Simulation summary

InGeTe3 in P21/m, monoclinic
functional: vdW-DF3-opt1
density of states within about 0.2 eV of the Fermi energy: 0.450 states/eV per atom

TiPdAl intermetallic in P63/mmc, hexagonal, (10-10)-oriented surface, 11.5 Å film
functional: r2SCAN+SOC
density of states within about 0.2 eV of the Fermi energy: 0.856 states/eV per atom

Sc2Pd2Sn in P4/mbm, (100) surface, 15.0 Å film
functional: rev-vdW-DF2
density of states within about 0.2 eV of the Fermi energy: 0.543 states/eV per atom

yttrium gold selenide (Y6AuSe5) in C2/m, monoclinic, (010)-oriented surface, 12.1 Å film
functional: SOGGA
density of states within about 0.2 eV of the Fermi energy: 0.494 states/eV per atom

Zr3Pd2In in P4/mmm, (110) surface, 8.9 Å film
functional: mTASK
density of states within about 0.2 eV of the Fermi energy: 0.911 states/eV per atom

HfZr5In4 intermetallic in P4/mmm, tetragonal, (110)-oriented surface, 6.6 Å film
functional: r2SCAN+SOC
density of states within about 0.2 eV of the Fermi energy: 1.116 states/eV per atom

HfZrCSb(11-20) surface in P-3m1, trigonal, 5.1 Å film
functional: HSE12s
density of states within about 0.2 eV of the Fermi energy: 0.381 states/eV per atom

MnAu4Ag in P4/mmm, (101) surface, 12.5 Å film
functional: vdW-DF-C09
remark: not the ground state
density of states within about 0.2 eV of the Fermi energy: 0.370 states/eV per atom
highest spin moment of any atom: 4.120 μB

lanthanum nickel aluminum germanide (La2NiAl4Ge2) in I4/mmm, tetragonal, (100)-oriented surface, 6.3 Å film
functional: r2SCAN
density of states within about 0.2 eV of the Fermi energy: 0.388 states/eV per atom

Hf5In3 intermetallic in P4/mmm, tetragonal, (110)-oriented surface, 6.5 Å film
functional: HSE06
density of states within about 0.2 eV of the Fermi energy: 0.828 states/eV per atom

silver chromium telluride (AgCrTe2) in R-3m, rhombohedral, (11-20)-oriented surface, 3.9 Å film
functional: MGGAC
remark: doubtful
density of states within about 0.2 eV of the Fermi energy: 0.311 states/eV per atom

tungsten tin sulfide (WSnS4) in Pmmn, orthorhombic, 2D sheet, 2 layers
functional: r2SCAN+rVV10
density of states within about 0.2 eV of the Fermi energy: 0.256 states/eV per atom